the TeSe(0 1 0) surface in P212121, No. 19 (13.1 Å slab) was studied in PBEsol+D3(BJ) (remark: doubtful), where its electronic DOS in a window of about ±0.2 eV centered on the Fermi energy equals 0.303 states/eV per atom.
Within DFT (LDA), the CoNiCu2(11-20) surface in R3m, No. 160 (7.4 Å slab) is found to have an electronic DOS in a window of about ±0.2 eV centered on the Fermi energy of 0.988 states/eV per atom, a DOS spin polarization near E_F of -63.52 % and a max. atomic spin moment m_s of 1.796 μB.
Within MS0, the Nb2Co2In(1 0 0) surface in P4/mbm, No. 127 (3.5 Å slab) is found to have an electronic DOS in a window of about ±0.2 eV centered on the Fermi energy of 0.977 states/eV per atom, a DOS spin polarization near E_F of 41.54 % and a max. atomic spin moment m_s of 1.660 μB.
The (110) surface of VPd2Au2 in I4/mmm (7.8 Å film) was studied in MS-B86bl, where its electronic DOS in a window of about ±0.2 eV centered on the Fermi energy equals 0.663 states/eV per atom.
Within DFT (PBEsol), a (010)-oriented film of Mn2GeO4 (approx. thickness 14 Å, Mg instead of the outermost Mn) is found to have an electronic DOS in a window of about ±0.2 eV centered on the Fermi energy of 0.074 states/eV per atom, a DOS spin polarization near E_F of 52.80 % and a max. atomic spin moment m_s of 4.178 μB.
Within HISS, a (110)-oriented film of CaLaCuGa (approx. thickness 10 Å, Ba instead of the outermost Ca) is found to have an electronic DOS in a window of about ±0.2 eV centered on the Fermi energy of 0.437 states/eV per atom.
The (001) surface of Sc6Rh5Ge in Immm (20.5 Å film) was studied in r2SCAN+rVV10, where its electronic DOS in a window of about ±0.2 eV centered on the Fermi energy equals 0.542 states/eV per atom.
Within hybrid DFT (HSE06), the (100) surface of YRu2CP in Cmcm (7.5 Å film) is found to have an electronic DOS in a window of about ±0.2 eV centered on the Fermi energy of 0.501 states/eV per atom.
Within rVV10, the (110) surface of Sc2NbZn in P4/mmm (6.5 Å film) is found to have an electronic DOS in a window of about ±0.2 eV centered on the Fermi energy of 1.113 states/eV per atom.
the InBiO2(10-10) surface in P63/mmc, No. 194 (8.7 Å slab) was studied in r2SCAN+D3(BJ) (remark: doubtful), where its electronic DOS in a window of about ±0.2 eV centered on the Fermi energy equals 0.158 states/eV per atom.
The (101) surface of Hf4VGa3 in I4/mcm (11.6 Å film) was studied in hybrid DFT (HSE06), where its electronic DOS in a window of about ±0.2 eV centered on the Fermi energy equals 0.667 states/eV per atom.
Within DFT (PBEsol), the FeRh2Sn(1 0 0) surface in I4/mmm, No. 139 (6.1 Å slab) is found to have an electronic DOS in a window of about ±0.2 eV centered on the Fermi energy of 0.983 states/eV per atom, a DOS spin polarization near E_F of -51.17 % and a max. atomic spin moment m_s of 3.202 μB.
Within SG4, the (100) surface of RhPt2B in Pmmn (5.6 Å film) (remark: doubtful: the cells may differ in a second way, such as a distortion that only some of them made, so their differences needn't come from the stated change) is found to have an electronic DOS in a window of about ±0.2 eV centered on the Fermi energy of 0.810 states/eV per atom.
Within DFT (r2SCAN), the (010) surface of Ni3AgSn2Bi in Cm (10.4 Å film) is found to have an electronic DOS in a window of about ±0.2 eV centered on the Fermi energy of 0.624 states/eV per atom.
Within DFT (PBEsol), the La6In2Al(10-10) surface in P-62m, No. 189 (14.6 Å slab) is found to have an electronic DOS in a window of about ±0.2 eV centered on the Fermi energy of 1.517 states/eV per atom.
Within DFT (PBEsol), the In3Sn(1 1 1) surface in Pm-3m, No. 221 (5.4 Å slab) (remark: doubtful) is found to have an electronic DOS in a window of about ±0.2 eV centered on the Fermi energy of 0.428 states/eV per atom.
Within mBEEF, the Mg8In3(1 0 0) surface in C2/m, No. 12 (9.6 Å slab) (remark: doubtful) is found to have an electronic DOS in a window of about ±0.2 eV centered on the Fermi energy of 0.551 states/eV per atom.
the Ti5WGe2Si2(0 1 0) surface in Cmmm, No. 65 (8.7 Å slab) was studied in hybrid DFT (HSE06), where its electronic DOS in a window of about ±0.2 eV centered on the Fermi energy equals 0.526 states/eV per atom.
Within AM05, beta-MoB in Cmcm, No. 63 is found to have an electronic DOS in a window of about ±0.2 eV centered on the Fermi energy of 0.448 states/eV per atom and a mean carrier speed at the Fermi energy of 5.776 10⁵ m/s.
Ba2PtCu in R3m, No. 160 was studied in DFT (LDA), where its electronic DOS in a window of about ±0.2 eV centered on the Fermi energy equals 0.895 states/eV per atom.
Within HSE06+D3(BJ), a free-standing 2D crystal of PdZrMoSe6 in Cm, No. 8 (1 layer thick) is found to have an electronic DOS in a window of about ±0.2 eV centered on the Fermi energy of 0.219 states/eV per atom.
Within r2SCAN+SOC, the PtCu(0 0 1) surface in I41/amd, No. 141 (9.5 Å slab) is found to have an electronic DOS in a window of about ±0.2 eV centered on the Fermi energy of 1.114 states/eV per atom.
the Ti4NbGa3(1 0 0) surface in I4/mmm, No. 139 (10.9 Å slab) was studied in vdW-DF2, where its electronic DOS in a window of about ±0.2 eV centered on the Fermi energy equals 0.918 states/eV per atom.
Within hybrid DFT (HSE06), a (100)-oriented film of Ta4Cr (parent-cubic {210} orientation, thickness of about 7 Å, with replacement of the outermost tantalum by hafnium) is found to have an electronic DOS in a window of about ±0.2 eV centered on the Fermi energy of 0.950 states/eV per atom.